Crystal & Space group & System & Functional & Remark & Result \\
\hline
InGaZnO4 & P2/m & Zn on Ga's site, Ga and Zn ordered in rows, charge -1, atom: O with 1 Ga at 1.86 Å and 3 Zn at 1.95 to 2.21 Å, 2.0 Å from the defect & HSE06 ΔSCF on r²SCAN geometries & such values missed their lab check & core-level O 1s binding-energy shift (relative to the same site in the perfect crystal) -0.82 eV; core-level O 1s binding-energy shift (relative to the mean over O's sites in the perfect crystal) -0.55 eV \\
the reaction Ti(N(CH3)2)Cl2* → Ti(N(CH3)2)Cl* + Cl* on Si-terminated C54-TiSi2(111) & - & - & r²SCAN+rVV10//rev-vdW-DF2 & this method puts whole depositions too far uphill & reaction energy (each species adsorbed separately) 0.30 eV \\
amorphous In-Ga-Zn oxide (In:Ga:Zn = 1:2:1) & - & Ga atom (bonded to 5 O at 1.91 to 2.10 Å), defect-free, quenched sample 1 & r²SCAN with semicore states & such values missed their lab check; a learned potential made the glass & quadrupole coupling C_Q of ⁷¹Ga 25.0 MHz \\
charge-compensated Al/Ti co-doped polar orthorhombic Hf0.5Zr0.5O2 (Pca2_1) with Al on 12.5% and Ti on 6.25% of cation sites and vacancies on 3.12% of O sites & - & fully relaxed, single Hf13Zr13Al4Ti2O62 SQS & r2SCAN & not checked against measurements; the polar phase is strongly distorted; a more distorted form of the stress-free polar phase is lower & mean optical permittivity 4.67 \\
ordered Hf0.5Zr0.5O2 & Pc, No. 7 & Si_{Hf}-O_{i} complex, polar orthorhombic phase, Hf and Zr in alternate (001) planes, charge 0, atom: O with 1 O at 1.44 Å, 1 Si at 1.74 Å and 1 Zr at 2.80 Å, part of the defect & HSE06 ΔSCF on r²SCAN geometries & such values missed their lab check & core-level O 1s binding-energy shift (relative to the mean over O's sites in the perfect crystal) 1.88 eV \\
amorphous Ta2O5 with 4.7×10¹⁴ OH/cm² & - & reaction O-H* + Ru(dmpd)2 → O-Ru(dmpd)* + Hdmpd (Ru(dmpd)2 = bis(2,4-dimethylpentadienyl)ruthenium), lateral cell area: 1.27 nm² & r²SCAN+rVV10 & not checked against measurements; one patch of a glass that a learned potential made; the slab has a lower form & reaction energy (from the separated reactants to the separated products) 0.10 eV \\
H-capped In0.5Ga0.5P(001)-2×2 & - & reaction AsH3(g) + H* → AsH2* + H2(g) (exchange with a surface group; the molecule's H atom bonds to the surface group's H atom, and the rest of the molecule stays on the surface) at a surface P atom, every dimer bearing a single H, lateral cell area of 1.28 nm² & ωB97M-V//r²SCAN+rVV10 & not checked against measurements; one random arrangement of the alloy & activation barrier (from the adsorbed state) 2.00 eV; transition-state energy (relative to the separated reactants) 1.60 eV; reverse barrier (from the adsorbed products) 1.11 eV; overall barrier (largest rise from any state to a later one, desorption included) 2.00 eV \\
bixbyite In2O3 & - & point defect Be_{In}, In site in a shell of 6 O, mean radius 2.19 Å, charge states 0 and -1 with net moments of 1 μB and 0 μB respectively & HISS & the same atoms are lower as another defect; such barriers missed their lab check, and real ones can be far lower & classical capture barrier from the configuration-coordinate curves (electron capture at charge 0) 0.06 eV; Marcus capture barrier (electron capture at charge 0) 0.08 eV \\